Calculated properties

Formula & Symmetry & Theory & Mean atomic volume [Å³ per atom] \\
\hline
orthorhombic H$_5$PCl$_2$ & Imm2 & SevenNet-l3i5+D3(BJ) (machine-learned potential) & 17.8 \\